Calculated properties

- amorphous multicomponent oxide with In, Ga and Zn cations in a mole ratio of 1:1:2, Zn atom (bonded to 4 O; 3.82 Å from the defect) at interstitial H (charge +1; as a hydroxyl; nearest metals Zn at 2.4 Å, Zn at 2.6 Å, Zn at 2.8 Å, Ga at 2.9 Å and In at 3.0 Å): r2SCAN meta-GGA (remark: such values missed their lab check; a learned potential made the glass; includes a lasting rearrangement of the glass) quadrupole coupling C_Q of ⁶⁷Zn 20.3 MHz, field-gradient asymmetry η 0.71
- aqueous cleavage of the Zn-O bond of Zn(OH)(H2O)2-OIn(OH)2(H2O) (a cluster model of an oxide of In, Ga, Zn or Sn, such as IGZO or ITO) by water, 3 further explicit waters, in pure water, hydrolysis: r2SCAN-D4/SMD//B3LYP-D4 (remark: this method missed its lab check; includes the metal's uptake of water; the metal may hold too few waters; forms with a further bridge, which can be much lower, were left out) Gibbs energy of the reactant complex relative to the separated reactants (25 °C) -32.9 kJ/mol, Gibbs energy of the transition state relative to the separated reactants (Zn-O breaks, 25 °C) 5.3 kJ/mol, Gibbs energy of the product complex relative to the separated reactants (25 °C) -10.5 kJ/mol
- decomposition of surface-bound CH3CH2I to surface-bound C2H5 and I on Mo(110) with 2.9 coadsorbed (CH3)3CN per nm², 1.75 nm² cell: harmonic transition-state theory on optB88-vdW//rev-vdW-DF2 (remark: the same calculation in rev-vdW-DF2 missed its lab check on clean surfaces' barriers; any barrier to entering the layer is left out) log10 of the reaction probability per collision from the gas (300 °C, if the layer doesn't block it) 0.0
- amorphous Ga-Zn oxide (Ga:Zn = 2:1), O atom (bonded to 3 Ga; 3.31 Å from the defect) at an O vacancy holding two H (charge 0; as two H on metals; the missing O was bonded to 2 Ga and 2 Zn; nearest metals Ga at 2.2 Å, Ga at 2.4 Å, Zn at 2.5 Å, Zn at 2.6 Å and Ga at 3.6 Å): HSE06 on r2SCAN geometries (remark: such values missed their lab check; a learned potential made the glass) quadrupole coupling C_Q of ¹⁷O 5.64 MHz
- additional silicon atom in the amorphous Cu50Zr50 matrix, relaxed from the largest voids, mean over sites: RPBE on r2SCAN geometries (remark: the same calculation in r2SCAN missed its lab check; a learned potential made the glass; single hops understate the barrier to diffusion) barrier of the easiest single hop 0.83 eV
- freestanding (-111)-oriented monoclinic Hf0.5Zr0.5O2 (P21/c) thin film with a thickness of 6 cation layers, Hf and Zr in alternate planes, bare, doped with 1 Zn for Hf and 1 O vacancy per 44 Å² cell, dopants in the middle layers: LDA on r2SCAN+rVV10 geometries (remark: not checked against measurements) solution energy (taking up wurtzite ZnO and giving off monoclinic HfO2) 2.328 eV per Zn, magnitude of the change on doping in the vacuum-level step 0.46 eV
- alpha-Al2O3 [R-3c], Hf on Al's site next to a vacancy of O, charge -2, spin 1/2, about C1 symmetry, nucleus: Al with 6 O at 1.79 to 2.00 Å, 3.0 Å from the atom with the most spin: r2SCAN on HSE06 geometries net spin on the atom (in its Voronoi cell) 0.005 electrons
- one extra Co atom in carbon-doped silicon oxide (SiCOH) with a 1:3 methyl-to-Si ratio, charge +1, Fermi level at mid-gap, mean over cells' lowest sites: DD-PBE0 on r2SCAN geometries (remark: not checked against measurements; the glass is a bond-switching model) solution energy (against a free Co atom) -1.52 eV
- bond cleavage in HCOOH* to yield HCOO* and H* on Rh(111) with an acetylacetonate adlayer of 1.3 ligands nm⁻², 1.57 nm² cell, acac: acetylacetonate: r2SCAN+rVV10//rev-vdW-DF2 (remark: the same calculation in rev-vdW-DF2 missed its lab check on clean surfaces' barriers; the slab's lower magnetic state isn't used; the clean surface's value is doubtful; the clean surface's cell may differ in width) energy of the transition state less that on the clean surface, both relative to the gas -0.06 eV
- interstitial hydrogen near the 4H-SiC(1-100)/SiO2 interface, 5.6 Å into the 4H-SiC from interface 2, bonded to 1 C at charge +1, bonded to 4 Si at charge -1: TASK (remark: one site in one model; the same calculation in HSE06 missed its lab check) transition level above valence band of 4H-SiC (+1/-1) 1.44 eV
- single Rh interstitial in densified amorphous SiO2, charge -1, Fermi level at mid-gap, mean over cells' lowest sites: DD-PBE0 on r2SCAN geometries (remark: not checked against measurements; the glass is a bond-switching model) solution energy (against a free Rh atom) 1.75 eV
- gaseous GeMe(OMe), name: methoxo(methyl)germanium: binary-encounter-Bethe (BEB) theory on G0W0 levels//ωB97X-D3(BJ) (remark: this method missed its lab check) peak total electron-impact ionization cross section 11.9 Å²